Simulation summary

Compound; Space group; System; Theory; Remark; Result
Ti(OiPr)4 adsorbed on bare Al(111); -; coverage 0.69 per nm², intact; r2SCAN+rVV10; this method missed its lab check; energy of adsorption, negative when adsorption is favorable -1.82 eV
a-InGaZnO (In:Ga:Zn = 1:3:2); -; "O atom (of a hydroxyl; neighbours Zn at 2.00 Å (which has 4 O), Ga at 2.14 Å (5 O), In at 2.46 Å (6 O); H at 0.970 Å; 0.97 Å from the defect) at interstitial H (charge -1; as a hydroxyl; nearest metals Zn at 2.7 Å, Ga at 2.7 Å, Ga at 2.9 Å, In at 2.9 Å and Ga at 3.2 Å)"; HSE06 on r2SCAN geometries; "such values missed their lab check; a learned potential made the glass; metals trap two of the electrons, and in HSE06 such forms are almost never as stable as charge +1"; "¹⁷O QCC (C_Q) -6.47 MHz; quadrupolar asymmetry parameter ηQ 0.30"
bare RuAl(110); -; ordered monolayer of the carboxylic acid C12H22O2 (R-COOH → RCOO* + ½ H2, R = undec-10-enyl); optB88-vdW on rev-vdW-DF2 geometries; "this kind of calculation missed its lab check; r2SCAN+rVV10's magnetism here may be an artefact"; grafting density giving the lowest per-molecule energy (of 3.19, 3.99 and 5.32) 5.32 molecules/nm²
Ge_2Si≡Ge• near SiO2 on relaxed Si0.25Ge0.75(001); -; 0.5 Å into the Si0.25Ge0.75 from interface 2, total charge 0, reaction: Ge-H + HF → Ge-F + H2; r2SCAN+rVV10; "one path at one site in one model; not checked against measurements"; activation barrier in the forward direction 1.58 eV
beta-Si3N4; -; Cd_{Si} center, charge -1, spin 1/2, about Cs symmetry, nucleus: Si with 4 N at 1.73 to 1.74 Å, 3.3 Å from the atom with the most spin, mean of 2 alike; PBEsol on HSE06 geometries; -; N↑ − N↓ in the atom's Voronoi cell 0.001 electrons
Ge(100)-(2×1):H with one H per dimer Ge atom; -; recoil ejection of GeH from the surface, kick along the outward normal to the group GeH as a whole, which has 3 Ge-Ge bonds to the surface and whose Ge lies 1.45 Å below the highest atom, 1.28 nm² cell at 0 K, one trajectory after a recoil of 8.04 eV; r2SCAN molecular dynamics; -; "attractive force drawing GeH back to the surface after 121.57 fs 0.87 eV/Å; attractive force drawing GeH back to the surface after 149.39 fs 0.55 eV/Å; attractive force drawing GeH back to the surface after 181.88 fs 0.28 eV/Å"
amorphous GaZnO_x (Ga/Zn = 5/1); -; "Ga atom (with a share of the trapped electrons; neighbours O at 1.86, 1.91 and 1.92 Å; nearest metal Ga at 2.49 Å; 1.53 Å from the defect) at an O vacancy (charge 0; the missing O was bonded to 3 Ga; nearest metals Ga at 1.5 Å, Ga at 1.5 Å, Ga at 2.4 Å, Ga at 2.9 Å and Ga at 3.3 Å)"; DFT-r2SCAN; "not checked against measurements; a learned potential made the glass; with the core hole its sign may differ"; "Ga 1s XPS binding energy shift (initial-state approximation) referenced to the mean of all Ga sites in the defect-free film -0.54 eV; ΔEB(Ga 1s, initial state) with respect to the same site in the defect-free cell 0.06 eV"
hydroxylated α-cristobalite SiO2(101) (single silanols, 4.9 OH/nm²); -; "reaction La-O-H* + ZrCl4 → La-O-ZrCl3* + HCl (next cycle's ligand exchange; following O-H* + LaCp3 → O-La(C5H5)2* + CpH and then O-La(C5H5)2* + H2O → O-La(C5H5)(OH)* + CpH and then O-La(C5H5)(OH)* + H2O → O-La(OH)2* + CpH; the grafted La is bonded to two O and two OH of the surface), 1.63 nm² cell"; r2SCAN+rVV10; "not checked against measurements; the starting surface has a lower form"; "pre-reaction adsorption energy (negative = energetically favorable) -2.26 eV; reaction energy after byproduct desorption, relative to the separated reactants -0.79 eV; final-state energy with the by-product desorbed, referenced to the isolated reactants (best site found) -1.13 eV; reaction energy ΔEr before product desorption, referenced to the separated reactants -1.13 eV; energy of desorption of the volatile reaction product 0.34 eV"
hydroxylated rutile SnO2(110) with 4.7 terminal and 4.7 bridging OH per nm²; -; "C atom (in C2H6Al; bonded to 3 H and Al; one of 2 alike) of the adsorbed product of the step O-H* + AlMe3 → O-AlMe2* + CH4, coverage 0.78 per nm²"; r2SCAN ΔSCF on r2SCAN+rVV10 geometries; "not checked against measurements; the product may have lower forms"; "ΔBE(C 1s) vs. C bonded to 3 H and Al in AlMe3(g) -1.41 eV; ΔBE_initial(C 1s) vs. C bonded to 3 H and Al in AlMe3(g) -0.36 eV; final-state (screening) contribution to the C 1s core-level shift relative to C bonded to 3 H and Al in gaseous AlMe3 -1.05 eV"
SiH3CH3(ads) → SiH2CH3(ads) + H(ads) on Mo3Si(110) (Si termination, Si precoverage 8.9 nm⁻²); -; 1.35 nm² cell; optB88-vdW//rev-vdW-DF2; "the same calculation in rev-vdW-DF2 missed its lab check on clean surfaces' barriers; the barrier may be too low, as DFT didn't follow the whole path; it binds differently on the clean surface"; change in apparent activation energy relative to the clean surface, both measured from the gas phase 0.97 eV
the aqueous cleavage of the Mo-O bond of MoO2(OH)-OMoO2OH (a cluster model of MoO3) by OH⁻; -; no further explicit waters, etchant at 1 mol/L, hydrolysis; ωB97M-V/SMD//B3LYP-D4; "this method missed its lab check; includes the metal's uptake of water; the metal may hold too few waters; with so few waters the separated reactants lie too high, so the etchant seems too reactive; forms with a further bridge, which can be much lower, were left out"; "ΔG(separated reactants → reactant complex) at 25 °C -138.2 kJ/mol; Gibbs energy of the activated complex for molybdenum–oxygen bond rupture minus that of the isolated reactants at 25 °C -118.9 kJ/mol; ΔG(separated reactants → product complex) at 25 °C -119.1 kJ/mol"
amorphous In-Zn oxide (In:Zn = 1:1); -; "O atom (bonded to 2 In and 2 Zn; 3.86 Å from the defect) at interstitial H (charge +1; as a hydroxyl; nearest metals In at 2.6 Å, In at 2.7 Å, In at 2.7 Å, In at 2.8 Å and In at 2.9 Å)"; DFT-r2SCAN; "not checked against measurements; a learned potential made the glass; without the cell's charged background, about 0.2 eV higher per unit of positive charge; with the core hole its sign may differ"; "O 1s XPS binding energy shift (initial-state approximation) referenced to the mean of all O sites in the defect-free film 0.30 eV; ΔEB(O 1s, initial state) with respect to the same site in the defect-free cell 0.17 eV"
TiN(111) with one monolayer of O continuing the lattice at the next N sites, every third O carrying H; -; band of the antisymmetric Ti-O stretch of O bonded to three Ti (16 modes per cell), 0.9 nm² cell; DFT-PBEsol; "such values missed their lab check in r2SCAN+rVV10; an idealized termination"; mean harmonic wavenumber weighted by IR intensity 406 cm^-1
amorphous La2Hf2O7 network; -; reaction La-O + H2O → La-OH + H-O of one molecule with one La-O bond, at one 2.42 Å bond picked for a low transition state, with the attacked La bonded to 6 O, and the leaving O to 1 Hf and 2 La at angles of 104° and 131° to the bond, at the transition state; r2SCAN+rVV10; "a learned potential made the glass; other bonds change too; the attacked bond doesn't fully break"; "net atomic charge on the attacked La (Bader) 2.19 e; leaving O Bader charge -1.33 e; Bader charge q of the O from the incoming molecule -1.34 e; Bader effective charge of the H atom that undergoes transfer 0.62 e"
Co; Fm-3m; Mn-O pair (Mn on Co's site and interstitial O), 108-site supercell, 1.94 Å apart, sharing 4 host neighbours, O beside 5 Co; PBEsol on rescaled r2SCAN geometries; "not checked against measurements; the functionals find different magnetic states"; E_bind (> 0 attractive, < 0 repulsive) 0.300 eV
an Al vacancy near the interface of Al2O3 on Al0.25Ga0.75N(0001); -; 3.4 Å into the Al0.25Ga0.75N from interface 1, the Ga face, (0001), of Al0.25Ga0.75N against Al2O3, at a site bonded to 4 N; TASK; "one site in one model; one charge is only metastable; the defect moves or rebonds away from this site; a broken-symmetry spin state; the same calculation in HSE06 missed its lab check"; E(+2/+1) − EV, with EV of Al0.25Ga0.75N -0.18 eV
interstitial hydrogen close to the interface of o-Hf0.5Zr0.5O2(100) with amorphous Al2O3; -; 0.2 Å into the orthorhombic Hf0.5Zr0.5O2 from interface 2, bonded to 1 O at charge +1, bonded to 1 Al at charge -1; DFT-HSE06; "one site in one model; the H stays a proton, with its electrons on the stack's own atoms; this method missed its lab check"; isotropic Zr-91 hyperfine coupling constant of the atom with the largest spin density, charge state 0 -237.6 MHz
GaAs; -; As_{Ga}–V_{Ga} center, charge -2, spin 1/2, about Cs symmetry, nucleus: As with 3 Ga at 2.43 to 2.44 Å, 7.84 Å from the atom with the most spin; DD-PBE0 on HSE06 geometries; rough, as it's sensitive to the k-mesh; CQ(⁷⁵As) -30.7 MHz
otherwise clean Si(001)-2×1; -; band of the Si-H stretch of SiH bonded to three Si (one mode per cell) at the reacting site before the step Br* + H* → HBr(g) (at the two atoms of one dimer (Si-Br and Si-H)), 2.4 nm² cell; DFT-PBEsol; not checked against measurements; IR intensity per cell with the field normal to the surface 8.5 km/mol
step Rh(CH2CHCH2)3* + O* → Rh(CH2CHCH2)2* + CH2CHCH2O* on Rh(111) with a preadsorbed O coverage of 10.2 nm⁻²; -; 1.57 nm² cell; harmonic transition-state theory on RPBE//rev-vdW-DF2; "an adsorbed state may be short-lived; only an estimate, as no saddle converged; may be too fast, as any rise to the separated fragments isn't counted"; "log10 of the site-normalized forward rate constant in s⁻¹ at unit coverages, 200 °C 3.0; log10 of the site-normalized forward rate constant in s⁻¹ at unit coverages, 300 °C 4.9; log10 of the site-normalized forward rate constant in s⁻¹ at unit coverages, 400 °C 6.2"
alpha-Al2O3; -; Pt_{Al} center, net spin 1 μB at charge +2 and 0 μB at charge +1; DFT-r2SCAN; "one charge would lose its carrier to a band; from an extrapolated curve; such barriers missed their lab check, and real ones can be far lower"; "classical hole capture barrier at charge +1 from the configuration coordinate diagram 0.33 eV; Marcus hole-capture barrier, q = +1 0.33 eV"
hydroxylated (-111) face of monoclinic-phase HfO2 with singly coordinated OH at 2.3 nm⁻² and bridging OH at 2.3 nm⁻²; -; band of the O-H stretch of OH bonded to Hf (one mode per cell) at the reacting site after the step O-H* + O-Hf(OH)3* → (O)2Hf(OH)2* + H2O (earlier: HfCl4 binds at O-H and loses Cl as HCl, then H2O replaces the grafted group's Cl with OH, releasing HCl (three times)), 1.3 nm² cell; DFT-PBEsol; "not checked against measurements; the product may have lower forms"; IR intensity per cell with the field normal to the surface 96 km/mol
surface reaction N2O_ads → NO_ads + N_ads on Mo(110) with 2.9 × 10¹⁴ cm⁻² of preadsorbed (CH3)3CN; -; 1.75 nm² cell; rev-vdW-DF2; "this method missed its lab check on clean surfaces' barriers; an adsorbed state may be short-lived; it may split as it lands"; forward activation barrier from the adsorbed reactant 0.02 eV
second transition state in the aqueous cleavage of the Si-Ge bond of SiH(GeH3)(OH)-GeH3 (a cluster model of SiGe) by HF2⁻ with NH4⁺; -; "3 further explicit waters, etchant at 1 mol/L, its parts already together, associative path; at this point: Si-Ge breaks"; ωB97M-V/SMD//B3LYP-D4; -; "Si-Ge WBO (bond to leaving group) 0.25; IAO charge on the central Si atom 1.23 e; intrinsic atomic orbital (IAO) charge of the departing germanium -0.34 e"
amorphous Al2O3 layer between (001)-oriented TiN electrodes; -; "Al atom (bonded to 5 O at 1.82 to 2.11 Å and 1 N at 2.00 Å; bonded to the added O; 2.0 Å into the amorphous Al2O3 from the electrode's outer plane) at interstitial O (1.9 Å into the amorphous Al2O3 from the electrode's outer plane) in a stack"; r2SCAN ΔSCF; "atoms' shifts narrowly missed their lab check; one small model of the interface; the stack has a lower, rebuilt form; includes a wider rearrangement of the stack; the shift's zero is unsure by a few tenths of an eV; the frozen core made Al's shifts 12% off in test molecules"; Al 2p XPS peak shift toward higher binding energy relative to the mean line of defect-free a-Al2O3 at 3–5.5 Å from the metal -0.77 eV
amorphous Ga2O3; -; "Ga atom (bonded to 5 O; 3.10 Å from the defect) at interstitial H (charge -1; as H on metal; nearest metals Ga at 1.5 Å, Ga at 2.4 Å, Ga at 3.1 Å, Ga at 3.2 Å and Ga at 3.3 Å)"; DFT-r2SCAN; "not checked against measurements; a learned potential made the glass; usually not the lowest form at this charge; without the cell's charged background, about 0.2 eV higher per unit of positive charge; with the core hole its sign may differ"; "Ga 1s XPS binding energy shift (initial-state approximation) referenced to the mean of all Ga sites in the defect-free film 0.12 eV; ΔEB(Ga 1s, initial state) with respect to the same site in the defect-free cell 0.04 eV"
Ru(dmpd)2 adsorbed on Ru(10-15) precovered with 1.2 dmpd per nm²; -; 1.69 nm² cell, dmpd: 2,4-dimethylpentadienyl; rev-vdW-DF2; "this method missed its lab check on clean surfaces; an adsorbed state may be short-lived"; "Ead (negative = bound) -3.21 eV; ΔΔE_ads vs. clean surface (positive = weaker binding) 1.48 eV"
single Sb-for-Al substitution in the terminating Al plane of NiAl(100); -; -; r2SCAN+rVV10 on rescaled rev-vdW-DF2 geometries; "the same calculation in rev-vdW-DF2 missed its lab check on pure metals; the clean slab may be magnetic; run without spin, though it may be magnetic; metastable, as the impurity lies lower away from the site"; reaction energy of Sb-for-Al substitution by SbH3 gas, with 3/2 H2(g) and solid Al as by-products -1.51 eV
aqueous-phase rupture of the Si-H bond of the Si model Si(SiH3)F2-H by HF accompanied by H3O⁺; -; 3 further explicit waters, etchant at 1 mol/L, its parts already together, associative path; ωB97M-V/SMD//B3LYP-D4; this method missed its lab check; "Gibbs free energy barrier at 25 °C (largest rise from the reactants or any preceding minimum) 66.7 kJ/mol; log₁₀(k_TST/s⁻¹) per bond (25 °C, [preassociated etchant] = 1 M) 1.1"
monoclinic ZrO2; P21/c; Rh_{Zr} center, charge 0, spin 1/2, about C1 symmetry, nucleus: Zr with 7 O at 2.06 to 2.28 Å, 3.41 Å from the atom with the most spin; DFT-HSE06; -; "N↑ − N↓ in the atom's Voronoi cell 0.001 electrons; s-orbital spin population in the atom's PAW sphere 0.001 electrons; d-projected spin magnetization within the atom's PAW sphere 0.001 electrons"
reaction 2 MoCl5(g) + 10/3 NH3(g) → Mo2N(s) + 7/6 N2(g) + 10 HCl(g); -; -; rev-vdW-DF2; this method missed its lab check, putting depositions too far uphill; "ΔE_elec of reaction 3.01 eV; free energy change of the reaction at 200 °C, 1 bar of each gas -1.48 eV; free energy change of the reaction at 300 °C, 1 bar of each gas -2.20 eV; free energy change of the reaction at 400 °C, 1 bar of each gas -2.93 eV"
F⁻-induced Si-N bond rupture with NH4⁺ present in the Si(CH3)(OH)2-NHSiH3 cluster model of SiCN in aqueous media; -; 3 further explicit waters, etchant at 1 mol/L, its parts already together, associative path; ωB97M-V/C-PCM//B3LYP-D4; this method missed its lab check; "ΔG(separated reactants → reactant complex) at 25 °C 19.0 kJ/mol; relative Gibbs energy of TS1 (Si-F formation, 25 °C, separated reactants taken as zero) 53.9 kJ/mol; free energy of intermediate 1 (adduct) at 25 °C with respect to the separated reactants 37.3 kJ/mol; ΔG of TS2 vs. separated reactants (H transfer, 25 °C) 63.4 kJ/mol; G(INT2, adduct) − G(separated reactants) at 25 °C 31.5 kJ/mol; Gibbs free energy of TS3 (Si-N bond cleavage) relative to the separated reactants at 25 °C 30.9 kJ/mol"